First-principles data

Compound & Symmetry & System & Theory & Result \\
\hline
PdSnBi & R-3m, no. 166 & - & rVV10 & C33 75.81 GPa; C44 13.55 GPa; polycrystalline Poisson's ratio ν (Hill average) 0.451; polycrystalline longitudinal sound velocity 2.962 km/s; transverse acoustic velocity vT in polycrystalline form 0.886 km/s; Debye temperature ΘD from the average sound velocity 101.5 K \\
ordered AlP0.2Sb0.8 & I-4, no. 82 & pressurized to 3 GPa & PBEsol & C33 99.91 GPa; C44 40.93 GPa; polycrystalline Poisson's ratio ν (Hill average) 0.310; polycrystalline longitudinal sound velocity 5.223 km/s; transverse acoustic velocity vT in polycrystalline form 2.742 km/s; Debye temperature ΘD from the average sound velocity 308.0 K \\
strontium dibromide (SrBr2) & R-3m, no. 166 & - & rev-vdW-DF2 & C33 13.84 GPa; C44 6.35 GPa; polycrystalline Poisson's ratio ν (Hill average) 0.298 \\
Ba2SrAlO & P4/mmm, no. 123 & constrained to the Ba2SrInO lattice & r²SCAN & C33 59.76 GPa; C44 25.75 GPa; polycrystalline Poisson's ratio ν (Hill average) 0.244; polycrystalline longitudinal sound velocity 3.796 km/s; transverse acoustic velocity vT in polycrystalline form 2.208 km/s; Debye temperature ΘD from the average sound velocity 230.4 K \\
Sc4TaCd5 & P4/mmm & - & r²SCAN & C33 98.74 GPa; C44 71.54 GPa; polycrystalline Poisson's ratio ν (Hill average) 0.331 \\
ZnHfN2 & P3m1, no. 156 & - & LDA & C33 399.3 GPa; C44 56.45 GPa; polycrystalline Poisson's ratio ν (Hill average) 0.307; polycrystalline longitudinal sound velocity 5.907 km/s; transverse acoustic velocity vT in polycrystalline form 3.118 km/s; Debye temperature ΘD from the average sound velocity 459.1 K \\
ordered SrZnGe0.5Sn0.5 & P-6m2, no. 187 & - & HSE06 & C33 56.29 GPa; C44 31.26 GPa; polycrystalline Poisson's ratio ν (Hill average) 0.184; polycrystalline longitudinal sound velocity 4.195 km/s; transverse acoustic velocity vT in polycrystalline form 2.611 km/s; Debye temperature ΘD from the average sound velocity 286.5 K \\
MgSnC2N4 & R-3m, no. 166 & - & PBEsol & C33 252.8 GPa; C44 12.80 GPa; polycrystalline Poisson's ratio ν (Hill average) 0.384; polycrystalline longitudinal sound velocity 5.394 km/s; transverse acoustic velocity vT in polycrystalline form 2.345 km/s; Debye temperature ΘD from the average sound velocity 333.8 K \\
KInBiH & P3m1, no. 156 & - & LDA & C33 20.49 GPa; C44 14.80 GPa; polycrystalline Poisson's ratio ν (Hill average) 0.242; polycrystalline longitudinal sound velocity 2.750 km/s; transverse acoustic velocity vT in polycrystalline form 1.605 km/s; Debye temperature ΘD from the average sound velocity 177.2 K \\
ordered Mg0.25Zn0.75Pd & P4/mmm, no. 123 & - & PBEsol & C33 183.0 GPa; C44 92.67 GPa; polycrystalline Poisson's ratio ν (Hill average) 0.309; polycrystalline longitudinal sound velocity 4.980 km/s; transverse acoustic velocity vT in polycrystalline form 2.619 km/s; Debye temperature ΘD from the average sound velocity 361.2 K \\
Al5PtPd2 & I4/mmm, no. 139 & - & r²SCAN & C33 190.4 GPa; C44 73.66 GPa; polycrystalline Poisson's ratio ν (Hill average) 0.311; polycrystalline longitudinal sound velocity 5.595 km/s; transverse acoustic velocity vT in polycrystalline form 2.930 km/s; Debye temperature ΘD from the average sound velocity 399.9 K \\
Rb3Cl2Br & P-3m1, no. 164 & - & PBEsol & C33 21.93 GPa; C44 12.33 GPa; polycrystalline Poisson's ratio ν (Hill average) 0.285; polycrystalline longitudinal sound velocity 2.920 km/s; transverse acoustic velocity vT in polycrystalline form 1.602 km/s; Debye temperature ΘD from the average sound velocity 160.1 K \\
Zr8Ru3Zn & P4/mmm, no. 123 & - & PBEsol & C33 175.3 GPa; C44 66.76 GPa; polycrystalline Poisson's ratio ν (Hill average) 0.311; polycrystalline longitudinal sound velocity 5.164 km/s; transverse acoustic velocity vT in polycrystalline form 2.707 km/s; Debye temperature ΘD from the average sound velocity 339.1 K \\
Ac2SeTeCl2 & P-3m1 & - & HSE06 & C33 47.66 GPa; C44 21.83 GPa; polycrystalline Poisson's ratio ν (Hill average) 0.422 \\
Mn3PtN & P-4m2, no. 115 & - & r²SCAN & C33 260.2 GPa; C44 88.50 GPa; largest atomic spin magnetic moment 3.460 Bohr magnetons; orbital moment m_orb of the most strongly magnetic element 0.014 Bohr magnetons; polycrystalline Poisson's ratio ν (Hill average) 0.262; polycrystalline longitudinal sound velocity 4.960 km/s \\
AgGaGeSe4 & I-4 & - & r²SCAN & C33 53.46 GPa; C44 27.40 GPa; polycrystalline Poisson's ratio ν (Hill average) 0.277; polycrystalline longitudinal sound velocity 3.400 km/s; transverse acoustic velocity vT in polycrystalline form 1.890 km/s; Debye temperature ΘD from the average sound velocity 213.0 K \\
SiSe2 & I-42d & - & r2SCAN+D3(BJ) & C33 47.08 GPa; C44 34.18 GPa; polycrystalline Poisson's ratio ν (Hill average) 0.230; polycrystalline longitudinal sound velocity 3.606 km/s; transverse acoustic velocity vT in polycrystalline form 2.136 km/s; Debye temperature ΘD from the average sound velocity 239.6 K \\
TaCu2Al5 & I4/mmm & at 6 GPa & r²SCAN & C33 152.2 GPa; C44 116.8 GPa; polycrystalline Poisson's ratio ν (Hill average) 0.347; polycrystalline longitudinal sound velocity 5.836 km/s; transverse acoustic velocity vT in polycrystalline form 2.825 km/s; Debye temperature ΘD from the average sound velocity 394.3 K \\
Mg4Pd3Cd & R-3m & on the lattice of Mg4Pd3Zn & PBEsol & C33 193.7 GPa; C44 31.84 GPa; polycrystalline Poisson's ratio ν (Hill average) 0.354; polycrystalline longitudinal sound velocity 4.717 km/s; transverse acoustic velocity vT in polycrystalline form 2.241 km/s; Debye temperature ΘD from the average sound velocity 298.6 K \\
Sr2RhZnN & P4/mmm, no. 123 & - & PBEsol & C33 294.0 GPa; C44 30.60 GPa; polycrystalline Poisson's ratio ν (Hill average) 0.270; polycrystalline longitudinal sound velocity 4.650 km/s; transverse acoustic velocity vT in polycrystalline form 2.610 km/s; Debye temperature ΘD from the average sound velocity 311.5 K \\
Pt5PbGe & P4/mmm, no. 123 & - & HSE06 & C33 274.6 GPa; C44 65.40 GPa; polycrystalline Poisson's ratio ν (Hill average) 0.348; polycrystalline longitudinal sound velocity 4.025 km/s; transverse acoustic velocity vT in polycrystalline form 1.941 km/s; Debye temperature ΘD from the average sound velocity 254.1 K \\
RaP2O6 & P-31m & on the lattice of RaAs2O6 & r²SCAN & C33 138.4 GPa; C44 40.08 GPa; polycrystalline Poisson's ratio ν (Hill average) 0.180; polycrystalline longitudinal sound velocity 5.461 km/s; transverse acoustic velocity vT in polycrystalline form 3.410 km/s; Debye temperature ΘD from the average sound velocity 463.2 K \\
ZrPt5Cu2 & I4/mmm, no. 139 & - & HSE06 & C33 239.7 GPa; C44 123.7 GPa; polycrystalline Poisson's ratio ν (Hill average) 0.340; polycrystalline longitudinal sound velocity 4.351 km/s; transverse acoustic velocity vT in polycrystalline form 2.145 km/s; Debye temperature ΘD from the average sound velocity 291.6 K \\
ordered Ba1.5Ca0.5GeO4 & P-3m1, no. 164 & - & PBEsol & C33 198.2 GPa; C44 38.72 GPa; polycrystalline Poisson's ratio ν (Hill average) 0.274; polycrystalline longitudinal sound velocity 5.108 km/s; transverse acoustic velocity vT in polycrystalline form 2.849 km/s; Debye temperature ΘD from the average sound velocity 374.6 K \\
SrHgS2O8 & R-3, no. 148 & - & PBEsol & C33 68.12 GPa; C44 17.58 GPa; polycrystalline Poisson's ratio ν (Hill average) 0.357; polycrystalline longitudinal sound velocity 4.072 km/s; transverse acoustic velocity vT in polycrystalline form 1.919 km/s; Debye temperature ΘD from the average sound velocity 275.4 K \\
tetragonal barium dioxide & I4/mmm, no. 139 & - & r²SCAN & C33 143.1 GPa; C44 31.41 GPa; polycrystalline Poisson's ratio ν (Hill average) 0.279; polycrystalline longitudinal sound velocity 4.819 km/s; transverse acoustic velocity vT in polycrystalline form 2.667 km/s; Debye temperature ΘD from the average sound velocity 346.9 K \\
LiIrSe2 & P-3m1, no. 164 & pressurized to 4 GPa & PBEsol & C33 91.45 GPa; C44 47.97 GPa; polycrystalline Poisson's ratio ν (Hill average) 0.259; polycrystalline longitudinal sound velocity 4.166 km/s; transverse acoustic velocity vT in polycrystalline form 2.375 km/s; Debye temperature ΘD from the average sound velocity 307.5 K \\
BePbN2 & I-42d, no. 122 & - & PBEsol & C33 208.1 GPa; C44 110.2 GPa; polycrystalline Poisson's ratio ν (Hill average) 0.263; polycrystalline longitudinal sound velocity 5.412 km/s; transverse acoustic velocity vT in polycrystalline form 3.072 km/s; Debye temperature ΘD from the average sound velocity 447.2 K \\
Hf4TaN4 & I4/m, no. 87 & - & r²SCAN & C33 506.9 GPa; C44 137.1 GPa; polycrystalline Poisson's ratio ν (Hill average) 0.248; polycrystalline longitudinal sound velocity 5.817 km/s; transverse acoustic velocity vT in polycrystalline form 3.367 km/s; Debye temperature ΘD from the average sound velocity 479.5 K \\
ScAuPd & P4/mmm, no. 123 & - & PBEsol & C33 229.4 GPa; C44 57.03 GPa; polycrystalline Poisson's ratio ν (Hill average) 0.383 \\
ScPt2Zn2 & P4/mmm, no. 123 & constrained to the LaPt2Zn2 lattice & r²SCAN & C33 207.0 GPa; C44 1.22 GPa; polycrystalline Poisson's ratio ν (Hill average) 0.426 \\
Na2SiMoN4 & I-4, no. 82 & constrained to the Na2GeMoN4 lattice & PBEsol & C33 106.5 GPa; C44 56.81 GPa; polycrystalline Poisson's ratio ν (Hill average) 0.213; polycrystalline longitudinal sound velocity 6.168 km/s; transverse acoustic velocity vT in polycrystalline form 3.723 km/s; Debye temperature ΘD from the average sound velocity 506.5 K \\